{"formula": "WMo3S3Se5", "sg": "P1, triclinic", "case": "neutral point defect V_{Se} (site 1 of 5), 24-atom cell, from the pure elements", "xc": "SevenNet-l3i5+D3(BJ) (machine-learned potential)", "formation energy E_f [eV]": 2.78}
{"formula": "CsRb2BiF6", "sg": "R3, rhombohedral", "case": "neutral point defect V_{F} (site 2 of 2), 40-atom cell, from the pure elements", "xc": "LDA", "remark": "doubtful: it includes the strain energy of another functional's geometry", "formation energy E_f [eV]": 5.20}
{"formula": "Ta3Au2", "sg": "I4/mmm, tetragonal", "case": "neutral point defect V_{Ta} (next to 2 Au and 12 Ta), 25-atom cell, Ta-rich", "xc": "r2SCAN+SOC", "formation energy E_f [eV]": 3.26}
{"formula": "SrYAgSTe2", "sg": "Cmcm, orthorhombic", "case": "neutral point defect V_{Y}, 36-atom cell, from the pure elements", "xc": "PBEsol", "remark": "doubtful: the cell, or its vacuum, may be too small for this result", "formation energy E_f [eV]": 5.82}
{"formula": "YScCu", "sg": "P4/nmm, tetragonal", "case": "neutral point defect Y_{Sc}, 24-atom cell, from the pure elements", "xc": "r2SCAN+SOC", "remark": "doubtful: it includes the strain energy of another functional's geometry", "formation energy E_f [eV]": 0.37}
{"formula": "Hf2IrAl8", "sg": "P4/mmm, tetragonal", "case": "neutral point defect C_{i}, 33-atom cell, from the pure elements", "xc": "LDA", "remark": "doubtful: it includes the strain energy of another functional's geometry", "formation energy E_f [eV]": 0.54}
{"formula": "HfZr3SeTe7", "sg": "Pm, monoclinic", "case": "neutral point defect V_{Te} (site 4 of 7), 24-atom cell, from the pure elements", "xc": "r2SCAN+D3(BJ)", "formation energy E_f [eV]": 3.33}
{"formula": "Pt2SnSb3", "sg": "Pm, monoclinic", "case": "neutral point defect V_{Sb} (site 3 of 3), 24-atom cell, from the pure elements", "xc": "r2SCAN", "formation energy E_f [eV]": 2.89}
{"formula": "Sr2MgRh4Ge3", "sg": "P-4m2, tetragonal", "case": "neutral point defect V_{Ge} (5-fold site), 30-atom cell, from the pure elements", "xc": "PBEsol", "formation energy E_f [eV]": 3.45}
{"formula": "BaAu3Bi3", "sg": "P63/m", "case": "neutral Ba-on-Bi antisite, 28-atom cell, from the pure elements", "xc": "PBEsol", "formation energy E_f [eV]": -1.52}
{"formula": "RbGeBr2I", "sg": "P21/m", "case": "neutral I vacancy, 30-atom cell, from the pure elements", "xc": "HSE06", "formation energy E_f [eV]": 2.15}
{"formula": "WMo3S3Te5", "sg": "Pm, monoclinic", "case": "neutral point defect V_{Mo} (site 3 of 3), 24-atom cell, from the pure elements", "xc": "r2SCAN+rVV10", "formation energy E_f [eV]": 4.09}